Compound	Case	Method	Remark	Median of E_site − E_min over the other sites [eV]
an extra O atom in amorphous NbN	mean over cells	r2SCAN on a learned potential's geometries	a learned potential made the glass; too high, as those sites weren't relaxed in DFT	3.02